wurtzite CdSe [P63mc, #186], Fe_i by DFT-HSE06 (remark: a lower state may be missing; a further charge may be stable; this method missed its lab check) -> highest thermodynamically stable charge state 2 e, lowest stable charge state 0.00 e
amorphous InGaZnO_x (In/Ga/Zn molar ratio 5/1/6), Zn atom (bonded to 4 O and 1 H; to 5 O without the defect; 1.68 Å from the defect) at an O vacancy with one H 2.5 Å away (charge -1; as H on metal; the missing O was bonded to 2 In and 2 Zn; the metals nearest to the vacant site are In at 1.6 Å, In at 1.9 Å, In at 2.5 Å, Zn at 2.5 Å and Zn at 2.8 Å) by DFT-r2SCAN (remark: not checked against measurements; a learned potential made the glass; it may ionize in a larger cell; metals trap two of the electrons, and in HSE06 such forms are almost never as stable as charge +1; includes a lasting rearrangement of the glass; without the cell's charged background, about 0.2 eV higher per unit of positive charge; with the core hole its sign may differ) -> initial-state ΔBE(Zn 1s) vs. the Zn mean in the defect-free film 0.02 eV, Zn 1s binding energy shift in the initial-state approximation, relative to the same atom without the defect 0.22 eV
one oxygen atom introduced into the amorphous Ti38B25N37 structure, mean over sampled cells, zero-point vibrations neglected by PBEsol on rescaled r²SCAN geometries (remark: not checked against measurements; a cell of the glass isn't fully settled; a most stable site has a host atom moved to another place, and a lower one may have been missed; a site's energy may be too low, if the glass itself settled; a learned potential made the glass) -> solution energy per atom at the most stable site relative to triplet O2 gas -4.56 eV
an extra Ga atom in amorphous ZrO2, Fermi level at mid-gap by DD-PBE0 on r²SCAN geometries (remark: not checked against measurements; a learned potential made the glass) -> preferred charge state 3 e
clean (10-10) surface of AlN, surface N atom (bonded to 3 Al, and to Cl of the adsorbate; level with the adsorbate-free surface's top heavy atom) beside reacted Cl2 (split into Cl (on Al) and Cl (on N)), surface coverage 1.08 nm⁻² by r²SCAN on r²SCAN+rVV10 geometries (remark: other products may be lower) -> net Bader charge of the nitrogen atom in the ground state -1.54 e
interstitial O near the interface of amorphous HfO2 on amorphous InGa3Zn2O8, 0.3 Å into the amorphous InGa3Zn2O8 from interface 1, bonded to 1 O + 2 Zn at charge +1, bonded to 2 Hf + 2 Zn at charge -2 by DFT-HSE06 (remark: one site in one model; a metastable level; includes a wider rearrangement of the stack; this method missed its lab check; includes rebonding) -> vertical charge transition level above the VBM of amorphous InGa3Zn2O8 (charge -1 → -2) 3.39 eV, Franck-Condon relaxation energy in charge state -2 after the vertical transition from -1 1.86 eV, ΔQ = (Σ m_i ΔR_i²)^½ between charge states -1 and -2 9.5 amu^½ Å
metal-insulator-metal stack of monoclinic (010) HfO2 with (001) TiN electrodes and an additional oxygen dose of 3.7 × 10¹⁴ atoms/cm², Hf atom (bonded to 7 O at 2.15 to 2.28 Å and 1 N at 2.19 Å; bonded to the added N; 3.1 Å into the monoclinic HfO2(010) from the electrode's outer plane) at N on O's site (2.1 Å into the monoclinic HfO2(010) from the electrode's outer plane) in a stack by PBEsol ΔSCF on r²SCAN geometries (remark: atoms' shifts narrowly missed their lab check; one small model of the interface; the frozen core made Hf's shifts 21% too large in test molecules) -> Hf 4f core-level shift (CLS) referenced to the same atom in the defect-free cell -0.19 eV, initial-state term of ΔE_B(Hf 4f) relative to the same atom in the defect-free model -0.17 eV, contribution of final-state screening to the hafnium 4f XPS shift compared with the same atom without the defect -0.02 eV
Si [Fd-3m, #227], positive (interstitial-type) Frank partial with an Zr interstitial, Burgers vector 1/3⟨111⟩, line along ⟨110⟩, fault plane (111), core structure: 5/7 ring, with every atom fourfold, one defect per 15.4 Å of line by HSE06 on r²SCAN geometries (remark: not checked against measurements) -> (0/-1) transition level above the bulk valence band maximum for the defect in bulk material 1.07 eV
zinc-blende GaAs [F-43m, #216], V_Ga–Si_As, N↑ − N↓ equivalent to 1 μB at q = -1 and 0 μB at q = -2 by DD-r²SCAN (remark: one charge is never the lowest (negative U)) -> (−1/−2) level relative to the valence band maximum 0.46 eV, (−1/−2) level's depth below the conduction band minimum 0.88 eV
clean (-111) face of HfO2 in the monoclinic phase, C atom (bonded to H and 3 F) of intact adsorbed CHF3, surface coverage 0.76 nm⁻² by r²SCAN ΔSCF on r²SCAN+rVV10 geometries (remark: not checked against measurements) -> initial-state C 1s core-level shift vs. C bonded to H and 3 F in gas-phase CHF3 0.52 eV
the reaction Ti(CH3CH(CH3)O)4* + H* → Ti(CH3CH(CH3)O)3* + CH3CH(CH3)OH* on Si-terminated C54-TiSi2(111) by optB88-vdW//rev-vdW-DF2 (remark: this method puts whole depositions too far uphill) -> reaction energy relative to isolated adsorbed species, without coadsorbate interactions 0.92 eV
gaseous TiCp2Cl, name: chlorobis(cyclopentadienyl)titanium by binary-encounter-Bethe (BEB) theory on G0W0 levels//ωB97X-D3(BJ) (remark: not checked against measurements) -> total electron ionization cross section at 8 eV 0.0598 Å², total electron ionization cross section at 10 eV 0.763 Å², total electron ionization cross section at 12 eV 2.66 Å², total electron ionization cross section at 15 eV 6.40 Å², total electron ionization cross section at 20 eV 13.2 Å², total electron ionization cross section at 30 eV 22.8 Å²